Computed values

HSE06 on r²SCAN geometries run on In-Ga-Zn oxide (amorphous, 1:4:1 metal atomic ratio), O atom (neighbours Ga at 1.89 Å (which has 4 O), Ga at 2.00 Å (5 O), Ga at 2.01 Å (4 O), In at 2.43 Å (6 O); 2.69 Å from the defect) at an O vacancy holding one H (charge 0; as H on metal; the missing O was bonded to 2 Ga; nearest metals Ga at 1.7 Å, Ga at 2.1 Å, Ga at 2.7 Å, Zn at 2.8 Å and Zn at 3.1 Å) (remark: not checked against measurements; a learned potential made the glass; it may ionize in a larger cell; this form is never the stable one in HSE06) finished: isotropic ¹⁷O hyperfine coupling = -81.3 MHz, principal ¹⁷O hyperfine value (smallest in size) = -73.8 MHz, principal ¹⁷O hyperfine value (middle in size) = -74.0 MHz, principal ¹⁷O hyperfine value (largest in size) = -96.1 MHz
r²SCAN run on cubic gallium(III) phosphide, point defect H(i), charge +1, C3v symmetry, local vibrational mode: the 2nd highest of 4, 2-fold degenerate finished: harmonic wavenumber = 432 cm-1, harmonic wavenumber (64-site cell, one k-point) = 429 cm-1
HSE06 ΔSCF on r²SCAN+rVV10 geometries run on clean, dimerized Si0.5Ge0.5(100) with p(2x2) dimer buckling, C atom (bonded to 3 H and Si; one of 3 alike) of intact adsorbed SiHMe3, adsorption density 0.82 nm⁻² (remark: its lab check passed, but had no case like this; one random arrangement of the alloy) finished: core-level C 1s binding energy (from the vacuum level of the adsorbate-free surface, calibrated to one measured line) = 289.46 eV
GGA-PBEsol run on a 4-atom Al cluster on monolayer MoTe2, lowest form found, unreacted with the surface (remark: the same calculation in r2SCAN+rVV10 missed its lab check) finished: binding energy per atom against isolated adatoms (positive if bound) = 0.72 eV, energy to detach one atom as an isolated adatom = 1.60 eV, energy per atom relative to the bulk metal = 1.52 eV, binding energy per atom against free atoms (positive if bound) = 2.29 eV, energy to split into adsorbed clusters of 2 and 2 atoms = 1.88 eV
r²SCAN+rVV10 run on amorphous SiO2 slab bearing 4.1 OH per square nanometer of surface, band of the Si-O stretch of OH bonded to Si (2 modes per cell) at the reacting site after the step O-H* + Si(nPr)(OMe)3 → O-Si(nPr)(OMe)2* + MeOH, in-plane cell area of 1.5 nm² (remark: one small patch, and a learned potential made the glass; the product may have lower forms) finished: mean length of the stretching bonds = 1.613 Å, Cartesian force constant between the bond's two atoms (along the bond) = 28.1 eV/Å²
optB86b-vdW on r²SCAN geometries run on hexagonal tantalum disilicide in P6222, point defect Re(Ta), Δμ_i ≤ 0 and vacancy E_f ≥ 0 as the only bounds on the rich limits, no limits from other compounds (remark: not checked against measurements) finished: solution energy (Ta-rich, Re from bulk Re) = 0.84 eV, solution energy (Si-rich, Re from bulk Re) = -0.52 eV
r²SCAN on HSE06 geometries run on monoclinic hafnium dioxide, point defect Os(Hf), charge +3, spin 1/2, about C1 symmetry, nucleus: O with 1 Os at 1.95 Å and 3 Hf at 2.23 to 2.37 Å, 1.95 Å from the atom with the most spin (remark: in a test radical the isotropic part was over 25% off the all-electron value) finished: isotropic ¹⁷O hyperfine coupling a = -6.47 MHz, axial ¹⁷O hyperfine coupling b (A∥ = a + 2b) = -8.82 MHz
PBE0-D3(BJ) on r²SCAN+rVV10 geometries run on amorphous WO3, reaction W-O + H2O → W-OH + H-O of one molecule with one W-O bond, at one 1.94 Å bond picked as typical, with the attacked W bonded to 6 O, and the leaving O to 2 W at an angle of 121° to the bond (remark: a learned potential made the glass; its cells are open ones, with large voids) finished: theoretical gap of the cell at Γ (before the molecule comes) = 4.34 eV, theoretical gap of the cell at Γ (with the molecule beside it, before it reacts) = 4.33 eV, theoretical gap of the cell at Γ (in the product) = 4.51 eV
LAK on r²SCAN geometries run on amorphous In2O3, O atom (bonded to 4 In at 2.07 to 2.28 Å) (the higher in coupling of 2 such), defect-free, melt-quenched sample 6 (remark: such values missed their lab check; a learned potential made the glass) finished: quadrupole coupling C_Q of ¹⁷O = 2.01 MHz
rev-vdW-DF2 run on decomposition of adsorbed Mo(NH3)P(PF3) to adsorbed MoP(PF3) and NH3 over the Mo/N-terminated (001) surface of β-Mo2N (remark: this method missed its lab check) finished: activation barrier from the adsorbed reactant = 0.71 eV
r²SCAN run on zinc-blende gallium(III) arsenide in F-43m, Cu(Ga)–Si(Ga) pair, charge -1, Cs symmetry, local vibrational mode: the highest of 3 finished: isotope shift of the harmonic wavenumber (³⁰Si in place of ²⁸Si at the defect's Si) = -10.5 cm-1
GGA-PBEsol run on a-Co50W50, quenched from the melt, started from a ferromagnetic spin configuration (remark: a learned potential made the glass) finished: density of states at the Fermi level = 1.0 states/(eV atom)
PBEsol on r²SCAN geometries run on Pd2Si in P-62m, dissolved Sn, rich limits set by the pure elements or spontaneous vacancies, ignoring other compounds (remark: the same calculation in r2SCAN missed its lab check; this route is in doubt) finished: equilibrium activation energy of diffusion by Pd vacancies, from its most stable site (Pd-rich) = 6.04 eV, equilibrium activation energy of diffusion by Pd vacancies, from its most stable site (Si-rich) = 1.70 eV
GGA-PBEsol run on Al at the coincidence interface of Rh(111) with Ti(0001), one solute atom per 1.00 nm², matched at 16:13 surface cells, rotated by 13.9°, Ti strained by 1.6% and 1.6% (remark: the same calculation in r2SCAN missed its lab check; an idealized interface, with no sites tried inside the Ti; the conductor would break within itself first) finished: Rice-Wang change in the work of separation per solute atom (negative if embrittling) (solute on the Ti fracture surface) = 1.92 eV
r²SCAN on r²SCAN+rVV10 geometries run on Ru(0001) with one fcc-bound H atom per top-layer Ru atom, C atom (bonded to 2 H, N and C) of intact adsorbed (3-aminopropyl)triethoxysilane, adsorption density 0.63 nm⁻² (remark: at best metastable, as a reacted form is lower) finished: Bader charge of C (ground state) = 0.34 e, Bader charge of C (with the core hole, counting its charge) = -0.76 e, adsorbate's gain of Bader electrons with the core hole (which overstates the charge transfer) = 0.32
LAK on r²SCAN geometries run on amorphous In-Zn oxide (In:Zn = 1:2), O atom (bonded to 1 In and 3 Zn; 3.16 Å from the defect) at interstitial H (charge +1; as a hydroxyl; nearest metals Zn at 2.3 Å, In at 2.5 Å, In at 2.6 Å, In at 2.8 Å and In at 2.9 Å) (remark: such values missed their lab check; a learned potential made the glass) finished: quadrupole coupling C_Q of ¹⁷O = 2.54 MHz
HSE06 ΔSCF on r²SCAN geometries run on amorphous oxide of In and Zn in the atomic ratio 1:1, random atom, defect-free (remark: not checked against measurements; a learned potential made the glass) finished: core-level O 1s binding-energy shift (relative to its element's mean in the defect-free film, mean over 56 sites) = -0.01 eV, core-level O 1s binding-energy shift (relative to its element's mean in the defect-free film, lowest of 56 sites) = -0.51 eV, core-level O 1s binding-energy shift (relative to its element's mean in the defect-free film, highest of 56 sites) = 0.51 eV, scatter (1σ) of the core-level O 1s binding-energy shift (over 56 sites) = 0.27 eV, core-level O 1s binding-energy shift (relative to its element's mean in the defect-free film, mean over the 3 sites where it's bonded to 2 In and 1 Zn) = -0.23 eV, core-level O 1s binding-energy shift (relative to its element's mean in the defect-free film, mean over the 20 sites where it's bonded to 2 In and 2 Zn) = 0.12 eV
r²SCAN+rVV10 run on (10-10) face of AlN with all outermost Al singly NH2-terminated and all outermost N singly H-terminated, reaction N-AlMeCl* + NH2 → N-AlCl(NH2)* + Me (ligand's substitution by a radical; following N-H* + AlMe2Cl → N-AlMeCl* + CH4; the grafted Al is bonded to one N and one NH2 of the surface), in-plane supercell area of 0.93 nm² (remark: not checked against measurements) finished: reaction energy (from the separated reactants to the separated products) = -1.21 eV, reaction energy (from the separated reactants to the adsorbed products, before desorption) = -1.42 eV, desorption energy of the gaseous product = 0.21 eV
ωB97M-V//r²SCAN+rVV10 run on LaF3(0001), ligand transfer F* + AlCl(CH3)2 → CH3* + AlFCl(CH3), which hands CH3 to a top La atom (originally bonded to 9 F; already with 1 CH3 in place of as many F), 1.33 nm² cell (remark: r2SCAN+rVV10 missed its lab check on barriers; a higher saddle may lie on the way; a lower path may exist) finished: activation barrier (from the adsorbed state) = 2.15 eV, transition-state energy (relative to the separated reactants) = 0.26 eV, reverse barrier (from the adsorbed products) = 0.52 eV
r²SCAN-D4//ωB97X-D3(BJ) run on gas-phase protolysis NiCp(NO) + N2H4 → Ni(NH2NH)(NO) + CpH (remark: the same calculation in ωB97M-V missed its lab check on activation energies; the saddle lies below the separated products; spin-contaminated) finished: activation enthalpy at 298 K (from separated reactants, singlet path) = 115.4 kJ/mol
RPBE on r²SCAN geometries run on Ni2Al3 in P-3m1, dissolved Os, rich limits set by the pure elements or spontaneous vacancies, ignoring other compounds (remark: the same calculation in r2SCAN missed its lab check; this route is in doubt) finished: equilibrium activation energy of diffusion by Al vacancies, from its most stable site (Ni-rich) = 3.22 eV, equilibrium activation energy of diffusion by Al vacancies, from its most stable site (Al-rich) = 6.70 eV
ωB97X-D3(BJ) run on vapor-phase conversion of Ru(CH2CHCH2)2 into Ru(CH2CHCH2)2(SiH3)2 via Si2H6 oxidative addition finished: transition-state entropy at 298 K and 1 bar (relative to the separated reactants, singlet path, step 2 of 2) = -185.5 J/(mol K), zero-point contribution to the transition-state enthalpy (relative to the separated reactants, singlet path, step 2 of 2) = 12.5 kJ/mol
ωB97M-V//ωB97X-D3(BJ) run on gas-phase dissociative ionization e⁻ + GaMe3(thf) → GaMe3⁺ + THF + 2 e⁻, thf: tetrahydrofuran (remark: not checked against measurements) finished: thermochemical threshold energy at 0 K = 9.21 eV
RPBE on r²SCAN geometries run on Nb2N in P-31m, dissolved Pt, rich limits set by the pure elements or spontaneous vacancies, ignoring other compounds (remark: not checked against measurements; a lower, disordered structure isn't counted; this route is in doubt) finished: equilibrium activation energy of diffusion as an interstitial, from its most stable site (Nb-rich) = 4.06 eV, equilibrium activation energy of diffusion as an interstitial, from its most stable site (N-rich) = 5.27 eV
r²SCAN run on excess nitrogen atom in a-MoN, ground-state site, average across supercells (remark: a learned potential made the glass) finished: coordination number of N = 5
HSE06 on r²SCAN geometries run on In-Ga-Zn oxide (amorphous, 4:1:1 metal atomic ratio), In atom (bonded to 5 O; 3.33 Å from the defect) at an O vacancy (charge 0; the missing O was bonded to 2 In and 1 Ga; nearest metals Ga at 1.6 Å, In at 1.8 Å, In at 2.5 Å, In at 3.3 Å and In at 3.5 Å) (remark: such values missed their lab check, which had only other elements; a learned potential made the glass) finished: quadrupole coupling C_Q of ¹¹⁵In = -252 MHz
HSE run on an N vacancy near the interface of pseudomorphic Al0.25Ga0.75N on GaN(0001), 6.2 Å into the GaN from interface 2, the N face, (000-1), of GaN against Al0.25Ga0.75N, total charge +2, reaction: H in the N vacancy → the vacancy + H on a nearby anion (remark: one path at one site in one model; not checked against measurements) finished: forward barrier = 2.40 eV
r²SCAN run on cubic silicon carbide in F-43m, N substituting for Si at the C core of a 90° Shockley partial, Burgers vector 1/6⟨112⟩, line along ⟨110⟩, glide plane (111), core structure: glide set, with the double-period reconstruction, one defect per 12.3 Å of line finished: distance from N to its nearest atom (at the core, charge +1) = 1.38 Å, Löwdin charge of N (at the core, charge +1) = -0.61 e, Hirshfeld moment of N (at the core, charge +1) = 0.03 μB, distance of its best site from the core's centre (charge +1) = 0.1 Å, excess Voronoi volume of its best site in the clean core (charge +1) = 5.1 %
PBEsol on HSE06 geometries run on hexagonal lanthanum(III) oxide in P-3m1, point defect Ti(La), charge +2, spin 1/2, about Cs symmetry, nucleus: La with 7 O at 2.35 to 2.83 Å, 4.98 Å from the atom with the most spin, mean of 2 alike (remark: the isotropic part lacks core polarization) finished: isotropic ¹³⁹La hyperfine coupling a = -0.74 MHz, axial ¹³⁹La hyperfine coupling b (A∥ = a + 2b) = 3.30 MHz
optB86b-vdW on r²SCAN geometries run on cubic tungsten mononitride in Pm-3m, point defect Y(W) (remark: not checked against measurements) finished: solution energy (against bulk Y and bulk W) = 1.06 eV
r²SCAN run on Sb substituted at the Ni position in non-crystalline Ni55W45, average over sites (remark: not checked against measurements; a learned potential made the glass; only 2 sites gave a value; sites were chosen for an easy hop of the host's atom) finished: binding energy to a neighbouring Ni vacancy (positive if they attract) = 0.26 eV, barrier to hop into a neighbouring Ni vacancy = 0.75 eV
r²SCAN molecular dynamics run on initially bare Si(100), with buckled dimers (p(2×2)), after adding 13.5 F per nm², one impact of a neutral 75 eV Ar atom, incident along the normal, aimed at a point 0.1 Å from the middle of the widest gap between the top atoms, on a line that passes 1.44 Å from F 0.5 Å below the top and 0.89 Å from Si 3.5 Å below the top, slab at 0 K, depths below the host's highest atom, negative above it (remark: the slab is thin for this impact; one trajectory, not a mean) finished: depth of the projectile (at 511.3 fs) = 4.39 Å